A Zr atom (bonded to 7 O at 2.10 to 2.27 Å; 2.8 Å from the defect's centre; 4.1 Å into the orthorhombic Hf0.5Zr0.5O2 from the interface) at interstitial H (charge +1; 3.9 Å into the orthorhombic Hf0.5Zr0.5O2 from the interface) in a stack of orthorhombic-phase (100) Hf0.5Zr0.5O2 on top of a-SiO2 was studied in PBEsol ΔSCF on HSE06 geometries (remark: atoms' shifts narrowly missed their lab check; one small model of the interface; the alloy is an ordered stand-in), where its ΔBE (Zr 3d, same atom, with defect minus without) equals 0.16 eV, its initial-state contribution to the Zr 3d core-level shift relative to the same atom without the defect equals 0.19 eV and its final-state contribution to the Zr 3d core-level shift relative to the same atom without the defect equals -0.03 eV.
A Zr atom (bonded to 6 O at 1.94 to 2.64 Å; 2.1 Å from the defect's centre; 4.6 Å into the amorphous ZrO2 from the interface) at an O vacancy (charge +1; spin moment 1 μB; 5.7 Å into the amorphous ZrO2 from the interface) in a stack of bilayer of a-ZrO2 on top of a-Al2O3 was studied in HSE06 ΔSCF (remark: atoms' shifts narrowly missed their lab check; one small model of the interface; the mean of any spin-split line; includes a move of the unpaired electrons, which photoemission may not show), where its Zr 3d core-level shift with respect to the mean binding energy in the interior of a-ZrO2 without the defect equals -0.46 eV.